Computed values

trigonal GaYTeO6 [P-31c] by r2SCAN => electron density of states mass 0.49 m_e, effective density of conduction states at 300 K 8.6e+18 per cm³, distance to the next conduction band 0.81 eV, hole mass 6.2 m_e, hole density of states mass 18 m_e, effective density of valence states at 300 K 1.8e+21 per cm³
monoclinic FeMgGe2O6 [C2/c] by r²SCAN+U shifted to the HSE06 gap => refractive index at 589 nm (at 37° from c) 1.88, refractive index at 589 nm (along b) 1.90, refractive index at 589 nm (at 47° from a) 1.92
CdInPS [R3m] by r²SCAN+rVV10 => electron density of states mass 0.11 m_e, effective density of conduction states at 300 K 9.4e+17 per cm³, distance to the next conduction band 1.15 eV, hole mass 0.49 m_e, hole density of states mass 1.2 m_e, effective density of valence states at 300 K 3.1e+19 per cm³
cubic LaRa2SbO6 [Fm-3m] by r2SCAN => nearest neighbours (Sb–O) 2.00 Å, nearest neighbours (La–O) 2.37 Å, nearest neighbours (Ra–O) 3.10 Å